ordered SnReSe2.5Te1.5 (P3m1) (at 4 GPa) was studied in vdW-DF-C09 (remark: doubtful: the average over energy may be far from the value at the Fermi level itself, and can even change the other way), where its density of states within about 0.4 eV of the Fermi energy equals 0.582 states/eV per atom.
Within PET-OMAD-S (machine-learned potential), Lu3CP (Cmcm) is found to have a B0 of 91 GPa.
ZnGa2S2TeSe (P1) (+1.6% uniaxial strain along [001]) was studied in RS-DDH, where its computed Eg^dir equals 2.420 eV and its median energy of optical transitions equals 5.995 eV.
Within PBEsol, NbRuCoAl (F-43m) is found to have a lowest ω_opt(Γ) (< 0 if imaginary) of 199.8 cm-1.